Computed values

With r2SCAN+rVV10 shifted to the HSE06 gap, we obtain for KScGe2Br8 in P-1 a RI at 589 nm (51° from the c axis) of 2.05, a 589 nm refractive index along an indicatrix axis inclined at 29° to b of 2.17 and a principal refractive index at 589 nm (38° from a) of 2.24. With r2SCAN+rVV10 shifted to the HSE06 gap, we obtain for C12H12AgN3O3S in P-1 a 589 nm refractive index along an indicatrix axis inclined at 41° to b of 1.75, a principal refractive index at 589 nm (35° from a) of 1.84 and a RI at 589 nm (45° from the c axis) of 1.91. With r2SCAN+rVV10 shifted to the HSE06 gap, we obtain for monoclinic C$_{2}$H$_{7}$NO$_{3}$S in P2$_{1}$/c, monoclinic a RI at 589 nm (38° from the c axis) of 1.60, a principal refractive index at 589 nm (41° from a) of 1.63 and a refractive index for 589 nm light polarised parallel to the b-axis of 1.63. With r2SCAN shifted to the HSE06 gap, we obtain for monoclinic Sr$_{4}$Sn$_{4}$O$_{11}$ in Pm, monoclinic a RI at 589 nm (32° from the c axis) of 2.26, a principal refractive index at 589 nm (32° from a) of 2.27 and a refractive index for 589 nm light polarised parallel to the b-axis of 2.80.